Computed values

Mg_Ga near the interface of an a-SiO2 layer on a-InGaZnO4 (model #2), at a depth of 3.9 Å in amorphous InGaZnO4 from interface 1 by TASK (remark: one site in one model; the same calculation in HSE06 missed its lab check) -> thermodynamic transition level ε(+1/-1) relative to the valence band maximum of amorphous InGaZnO4 0.35 eV
F-adsorbed Si(100) (θ = 3.4 F/nm², clean starting surface: p(2×2), buckled dimers), A = 1.18 nm² per surface cell by r2SCAN+rVV10 (remark: from a provisional projection) -> initial-state average ICOHP of the back bonds to Si left unbroken, for surface Si that gains 1 added F neighbors -5.59 eV, post-modification mean ICOHP of surviving Si-Si back bonds at surface Si bonded to 1 added F -5.48 eV
otherwise H-covered AlN(0001)-2×2 with N adatoms, reaction NH2* + H* → NH3(g) (recombinative desorption) at an adatom and the nearest rest atom (N-H and Al-NH2), 1.00 nm² cell by transition-state theory on r2SCAN+rVV10 (remark: this method missed its lab check on barriers; the products lie above the transition state) -> common logarithm of the barrier-crossing rate coefficient in s⁻¹ at 1100 °C 5.1, common logarithm of the barrier-crossing rate coefficient in s⁻¹ at 1350 °C 6.3, common logarithm of the barrier-crossing rate coefficient in s⁻¹ at 1600 °C 7.1
gaseous [Y(SiMe3)3]2 by PBE0-D3(BJ) -> total dipole moment 0.22 D, HOMO eigenvalue -5.16 eV, calculated HOMO-LUMO energy gap 3.36 eV, zero-point vibrational energy 1749.0 kJ mol⁻¹, standard molar entropy S°_m(298 K) 1189 J/(mol K), harmonic frequency of the mode with the highest IR intensity 845 1/cm
hydroxylated monoclinic ZrO2(-111) with 4.5 bridging OH nm⁻², reaction [C4H8O]H* + MoO2Cl2 → [C4H8O]MoO2Cl* + HCl at a full inhibitor layer of butanal (bound by butanal + H* → C4H9O*; 3.0 per nm²), slab cell with a surface area of 1.33 nm² by rev-vdW-DF2//r2SCAN+rVV10 (remark: not checked against measurements) -> transition-state level, with the zero of energy at the separated reactants -0.81 eV, E_TS − E_IS, with the adsorbed state as initial state (IS) 0.26 eV, energy of the adsorbed products relative to the separated reactants -1.40 eV, energy of the separated products relative to the separated reactants -1.07 eV
the gas-phase reaction InMe2(CH2tBu) → InMe2 + CH2tBu by ωB97M-V//PBE0-D3(BJ) (remark: not checked against measurements) -> bond dissociation enthalpy, ΔH_298 259.7 kJ mol⁻¹, ΔG_rxn at 298 K and 1 bar 203 kJ mol⁻¹, ΔG_rxn at 500 K and 1 bar 162 kJ mol⁻¹, ΔG_rxn at 700 K and 1 bar 121 kJ mol⁻¹
OH⁻ + IrO(OH) fragmentation channel in DEA to gaseous IrO(OH)2 by ωB97M-V//ωB97X-D3(BJ) (remark: not checked against measurements) -> E_th (thermochemical, 0 K) 1.25 eV
NiSi2 (space group Fm-3m), free-standing 0.61 nm diameter [100] nanowire, 12 atoms per repeat, as Ni4Si8 by r²SCAN (remark: partly reconstructed from the ideal cut; magnetic here, unlike the bulk, perhaps spuriously; another spin state competes) -> g(E_F), electronic density of states per atom at the Fermi level 0.339 states/(eV atom)
selenium adatom on free-standing single-layer 1T-ZrSe2 by dielectric-dependent range-separated hybrid r2SCAN (remark: such values missed their lab check) -> (0/2+) CTL above the VBM 0.12 eV, (0/2+) CTL below the CBM 1.70 eV, vacuum-referenced (+2/0) charge transition level -6.37 eV, (2-/0) CTL above the VBM 1.51 eV, (2-/0) CTL below the CBM 0.32 eV, vacuum-referenced (0/-2) charge transition level -4.99 eV
amorphous InGaZnO4, O atom (bonded to 2 Ga; to 2 Ga and 1 Zn without the defect; 1.84 Å from the defect) at interstitial H (charge +1; as a hydroxyl; nearest metals In at 2.5 Å, In at 2.7 Å, Ga at 2.7 Å, Ga at 2.9 Å and In at 3.1 Å) by HSE06 on r2SCAN geometries (remark: such values missed their lab check; a learned potential made the glass) -> electric quadrupole coupling constant C_Q of the O-17 nucleus -6.57 MHz
amorphous SiO2 with 4.1 Si-CH3 per nm², etch step (*O)3Si(CH3) + HF(g) + H2O(g) → (*O)2SiF(CH3) + *OH + H2O(g) (HF breaking the Si-O back bond, with H2O as the proton's relay), at the Si that starts bonded to O at 1.62, O at 1.64, O at 1.67 and C at 1.85 Å, whose 1.62 Å bond breaks, 1.45 nm² cell by r2SCAN+rVV10 (remark: may include the release of crowding strain; one patch of a glass that a learned potential made; one site of one small amorphous model) -> E_HOMO of the reacted slab (E_vac = 0, any gas product removed) -6.86 eV, lowest unoccupied eigenvalue of the reacted slab, referenced to the vacuum level, with no gas-phase products present -1.13 eV, change in supercell dipole along the outward surface normal, from the pre-reaction surface to the post-reaction surface free of gaseous products 0.04 e Å
Ge–Ge scission by F⁻ in aqueous media (germanium modeled as the GeH2(OH)–GeH3 cluster), associative pathway, 3 additional explicit waters, etchant concentration 1 mol/L by ωB97M-V/SMD//B3LYP-D4 (remark: this method missed its lab check) -> electronic energy ΔE of the product complex referenced to the free reactants -21.3 kJ mol⁻¹